Calculated properties

formula  space group  system  theory  remark  result
hexagonal SnNi<sub>3</sub>  -  -0.8% biaxial strain in the (10-10) plane  r²SCAN  -  average DOS within approximately ±0.2 eV of the Fermi level 0.558 states/eV per atom; elastic strain energy 1.663 meV/atom; mean in-plane stress σ<sub>∥</sub> (positive = tensile) -2.723 GPa
TiNb<sub>3</sub>Ta<sub>4</sub>  P4/mmm  -  vdW-DF3-opt2  -  average DOS within approximately ±0.2 eV of the Fermi level 1.617 states/eV per atom
Ga<sub>2</sub>Au<sub>2</sub>CaSr  P-3m1  -  r²SCAN  -  average DOS within approximately ±0.2 eV of the Fermi level 0.502 states/eV per atom
NiPd5  Cmmm  -  optB88-vdW  -  average DOS within approximately ±0.2 eV of the Fermi level 1.868 states/eV per atom; spin polarization ratio near the Fermi energy -45.04 %; largest single-site spin moment (m<sub>max</sub>) 0.875 Bohr magnetons
AlAg<sub>2</sub>Pd<sub>2</sub>  I4/mmm  +4.5% shear strain between [100] and [001]  r2SCAN+D3(BJ)  -  average DOS within approximately ±0.2 eV of the Fermi level 0.247 states/eV per atom; elastic strain energy 6.605 meV/atom; τ<sub>shear</sub> 3.140 GPa
CsNaCd2Sb2  P-3m1  -  PBEsol  -  average DOS within approximately ±0.2 eV of the Fermi level 0.068 states/eV per atom; isotropic shear modulus μ (Hill approximation) 15.80 GPa; VRH Young's modulus 39.53 GPa; C11 68.51 GPa; C12 22.19 GPa; C13 12.95 GPa
CoRu<sub>4</sub>Mo  R3  +1.6% biaxial strain in the (0001) plane, other dimensions held  LDA  -  average DOS within approximately ±0.2 eV of the Fermi level 1.241 states/eV per atom
Ag<sub>5</sub>Ni<sub>2</sub>  C2/m  -  HSE06  -  average DOS within approximately ±0.2 eV of the Fermi level 0.301 states/eV per atom
In<sub>2</sub>AuLaSi  Imm2  -  WC  -  average DOS within approximately ±0.2 eV of the Fermi level 0.303 states/eV per atom
Bi<sub>4</sub>AgNi  P4/mmm  -  PBEsol  -  average DOS within approximately ±0.2 eV of the Fermi level 0.379 states/eV per atom
CuVTi<sub>2</sub>  P4<sub>2</sub>/mmc  on the lattice of Ti2VAu  OFR2  -  average DOS within approximately ±0.2 eV of the Fermi level 0.986 states/eV per atom
Cu<sub>3</sub>Rh  Pmmm  on the lattice of AuCu3  WC  -  average DOS within approximately ±0.2 eV of the Fermi level 0.961 states/eV per atom; ⟨v<sub>F</sub>⟩ 2.942 10⁵ m/s; spin polarization ratio near the Fermi energy -14.42 %; largest single-site spin moment (m<sub>max</sub>) 0.286 Bohr magnetons
BiAlNb<sub>6</sub>  Pm-3  -  PBEsol+SOC  -  average DOS within approximately ±0.2 eV of the Fermi level 1.305 states/eV per atom
Nb<sub>2</sub>TaN  Cmmm  -  HSE06  -  average DOS within approximately ±0.2 eV of the Fermi level 0.483 states/eV per atom; ⟨v<sub>F</sub>⟩ 4.451 10⁵ m/s
VWTiC<sub>3</sub>  P3m1  -  OFR2  -  average DOS within approximately ±0.2 eV of the Fermi level 0.485 states/eV per atom
IrBa<sub>2</sub>O<sub>4</sub>  I4/mmm  -  LAK  -  average DOS within approximately ±0.2 eV of the Fermi level 0.505 states/eV per atom
Fr2WOCl5  I4mm  +3% biaxial strain in the (001) plane, other dimensions held  HSE12  doubtful: the average over energy may be far from the value at the Fermi level itself, and can even change the other way  average DOS within approximately ±0.2 eV of the Fermi level 0.528 states/eV per atom
AgCo<sub>2</sub>Zr<sub>2</sub>  Immm  on the lattice of Zr2Co2Cu  PBEsol  -  average DOS within approximately ±0.2 eV of the Fermi level 0.857 states/eV per atom
W<sub>2</sub>VNb  P4/mmm  -  optPBE-vdW  -  average DOS within approximately ±0.2 eV of the Fermi level 0.755 states/eV per atom; ⟨v<sub>F</sub>⟩ 5.928 10⁵ m/s; direction-averaged ω<sub>p</sub> 7.596 eV; unscreened plasma energy in the basal plane 7.688 eV; Drude plasma energy ħω_p along the c axis 7.410 eV; direction-averaged ρλ 6.603 10⁻¹⁶ Ω m²
Y2CoCuC  P4/mmm  -  r²SCAN  -  average DOS within approximately ±0.2 eV of the Fermi level 0.363 states/eV per atom; direction-averaged ω<sub>p</sub> 3.956 eV; unscreened plasma energy in the basal plane 3.535 eV; Drude plasma energy ħω_p along the c axis 4.685 eV; direction-averaged ρλ 16.73 10⁻¹⁶ Ω m²; resistivity–mean free path product in the basal plane 20.98 10⁻¹⁶ Ω m²
BaPd3Ga2  P6/mmm  -  HSE06  -  average DOS within approximately ±0.2 eV of the Fermi level 0.301 states/eV per atom; isotropic shear modulus μ (Hill approximation) 38.11 GPa; VRH Young's modulus 100.7 GPa; C11 130.3 GPa; C12 53.20 GPa; C13 81.76 GPa
MgZr2Si  P4/mmm  on the lattice of MgZr2Ga  MS2  -  average DOS within approximately ±0.2 eV of the Fermi level 0.874 states/eV per atom; ⟨v<sub>F</sub>⟩ 3.583 10⁵ m/s
PtWTaTi  P4mm  -  PBEsol  -  average DOS within approximately ±0.2 eV of the Fermi level 0.685 states/eV per atom; ⟨v<sub>F</sub>⟩ 3.786 10⁵ m/s; isotropic shear modulus μ (Hill approximation) 69.96 GPa; VRH Young's modulus 190.8 GPa; C11 325.6 GPa; C12 208.2 GPa
Pd<sub>2</sub>Si<sub>3</sub>  P6<sub>3</sub>/mmc  +2.4% uniaxial strain along [0001], other dimensions held  MVS  -  average DOS within approximately ±0.2 eV of the Fermi level 0.252 states/eV per atom
Mn3Ga2Al  Cmmm  -  HSE06  -  average DOS within approximately ±0.2 eV of the Fermi level 0.352 states/eV per atom; spin polarization ratio near the Fermi energy -18.87 %; largest single-site spin moment (m<sub>max</sub>) 4.282 Bohr magnetons
V<sub>3</sub>Ta<sub>2</sub>  Fmmm  -  r2SCAN-L  -  average DOS within approximately ±0.2 eV of the Fermi level 1.418 states/eV per atom
GaCo<sub>2</sub>Y<sub>3</sub>  P4/mmm  -0.75% biaxial strain in the (001) plane  PBEsol  -  average DOS within approximately ±0.2 eV of the Fermi level 0.554 states/eV per atom; spin polarization ratio near the Fermi energy 13.31 %; largest single-site spin moment (m<sub>max</sub>) 0.704 Bohr magnetons; elastic strain energy 0.457 meV/atom; mean in-plane stress σ<sub>∥</sub> (positive = tensile) -0.653 GPa
MnP-type PtGe  Pnma  +1.5% biaxial strain in the (100) plane  PBEsol  -  average DOS within approximately ±0.2 eV of the Fermi level 0.281 states/eV per atom; elastic strain energy 4.772 meV/atom; mean in-plane stress σ<sub>∥</sub> (positive = tensile) 3.050 GPa
InMn<sub>2</sub>Y  R3m  -  AM05  doubtful: a missing or small moment may come from starting with too little spin, or none  average DOS within approximately ±0.2 eV of the Fermi level 1.095 states/eV per atom; ⟨v<sub>F</sub>⟩ 1.825 10⁵ m/s; largest single-site spin moment (m<sub>max</sub>) 0.000 Bohr magnetons
SiC  P6<sub>3</sub>/mmc  -  r²SCAN  -  average DOS within approximately ±0.2 eV of the Fermi level 0.088 states/eV per atom; relative total energy (P63mc phase taken as zero) 860.6 meV/atom
WTa<sub>4</sub>C<sub>2</sub>N<sub>3</sub>  P3m1  -  LDA  -  average DOS within approximately ±0.2 eV of the Fermi level 0.275 states/eV per atom
Al<sub>2</sub>Cu<sub>2</sub>Zn<sub>2</sub>ZrHf  P-4m2  -  HSE12s  -  average DOS within approximately ±0.2 eV of the Fermi level 0.246 states/eV per atom